Simulation summary

BaSeI (space group Immm, #71) was studied in TASK (remark: doubtful), where its m_e* equals 1.22 m0.
PdF2-type magnesium fluoride was studied in r2SCAN meta-GGA, where its isotropic aggregate V_S equals 4.342 km s⁻¹ and its Θ_D (elastic) equals 669.6 K. In the lab, MgF2 (rutile, P42/mnm) shows a transverse speed of sound of 4.164 km/s (polycrystal, 298 K, ultrasonic pulse). In the lab, MgF2 (tetragonal, P42/mnm) shows a Debye temperature of 535 K (single crystal).
SrGa4O7 (space group C2/c, #15) (-0.75% [010] uniaxial strain) was studied in r2SCAN meta-GGA, where its energy difference ΔE with respect to the unstrained lattice equals 0.315 meV/atom and its axial stress under uniaxial loading (tensile positive) equals -0.953 GPa.
AgPS (space group Pnma, #62) (under 1.5 GPa pressure) was studied in r2SCAN meta-GGA, where its mean atomic volume equals 20.3 A^3/atom.
Within DFT (PBEsol), Cd3Mg2Te5 (space group Imm2, #44) is found to have a mean atomic volume of 33.8 A^3/atom.
Mg2Zn2HfSnO8 (space group C2/m, #12) was studied in HSE12, where its m_e* equals 0.33 m0.
Within MACE-MPA-0 (machine-learned potential), Cs3RbAu2Sb2 (space group Pm) (remark: without LO-TO splitting) is found to have a highest optical phonon frequency at Γ of 175 1/cm.
CaCu4As2 (space group R-3m) (+4.5% shear strain between [0001] and [1-100]) was studied in PET-OMAD-S (machine-learned potential), where its lowest ω_opt(Γ) (< 0 if imaginary) equals 59.51 1/cm.
Within HSE06 hybrid DFT, RbZnInBr6 (space group P312, #149) is found to have a m_e* of 0.52 m0.
Within EAM (force field), TiAg (space group Pmma, #51) (+2.4% biaxial strain parallel to (010)) is found to have a lowest ω_opt(Γ) (< 0 if imaginary) of 55.89 1/cm.
Within mBEEF, YGaSe3 (space group P3m1, #156) is found to have a m_e* of 0.17 m0.
Within DFT (PBEsol), CoBi2O6 (space group P-31m) (+2.4% uniaxial strain along [0001]) (remark: doubtful: two programs disagree under PBEsol) is found to have a net magnetization of 0.34 μ_B/atom.